Calculated properties

[DFT-PBE] PtNi5 [P2/m], +2.25% uniaxial strain along [010]: V/N = 12 Å³/atom
[PET-OMat-S (machine-learned potential)] HfO₅W [Pmn2₁, no. 31]: V/N = 15 Å³/atom
[DFT-PBE] Pb₄S₄SeSn [R3m, no. 160], -2.4% biaxial strain in the (11-20) plane: a = 4.199 angstrom, cell length c = 50.88 angstrom, calculated density = 7.255 g/cc, average nearest-neighbor distance ⟨d_NN⟩ = 2.919 angstrom, shortest center-to-vertex distance in the Se coordination polyhedron = 3.019 angstrom, longest Se bond length in the first coordination shell = 3.071 angstrom
[DFT-PBEsol] BrCa₂Cl₃ [P6̄m2, no. 187]: lowest optical-branch frequency at the BZ center (negative for an imaginary mode) = 29.94 cm^-1, mean electronic dielectric constant ε_∞ = 2.624